Calculated properties

According to DFT (r2SCAN), V4W5Mo2 [C2/m, monoclinic] has a formation energy of -0.07 eV per atom. At the DFT (r2SCAN) level, Tm3Ir2Si3 [Cmcm, orthorhombic] shows a formation energy of -1.12 eV per atom. At the hybrid DFT (HSE06) level, ZnAs2 [P21/c] shows a formation energy of -0.23 eV per atom. In the lab, it shows a formation enthalpy of -41.8 kJ/mol (single crystal, 298.15 K). At the DFT (r2SCAN) level, La4RhAu3 [Pmm2] shows a formation energy of -0.87 eV per atom. At the r2SCAN+U level, Lu7FeW8O32 [P1] shows a formation energy of -2.82 eV per atom. According to DFT (r2SCAN), Mg5AgGa2 [Pbam, orthorhombic] has a formation energy of -0.13 eV per atom. At the DFT (r2SCAN) level, Pd8C [Fm-3m, cubic] shows a formation energy of 0.06 eV per atom. According to hybrid DFT (HSE06), Ta12MoO33 [C2, monoclinic] has a formation energy of -2.87 eV per atom. According to r2SCAN0, Ca8Pt7CF48 [R-3, rhombohedral] has a formation energy of -2.61 eV per atom. According to r2SCAN+U, Ba2YCoO5 [P2_1/c, monoclinic] has a formation energy of -2.79 eV per atom. According to DFT (r2SCAN), cubic antiperovskite La3AlN has a formation energy of -0.89 eV per atom. According to r2SCAN+rVV10, SrSe2S [P-42_1m, tetragonal] has a formation energy of -1.14 eV per atom. According to DFT (r2SCAN), V16H [P-4m2, tetragonal] (spin polarisation off) has a formation energy of -0.03 eV per atom. According to r2SCANh, CaZn31O16S16 [C2, monoclinic] has a formation energy of -1.31 eV per atom. According to DFT (r2SCAN), Mg2InF [P6_3/mmc, hexagonal] (spin polarisation off) has a formation energy of -1.10 eV per atom. At the DFT (r2SCAN) level, CaGa2Sb2 [R-3m, rhombohedral] shows a formation energy of -0.56 eV per atom.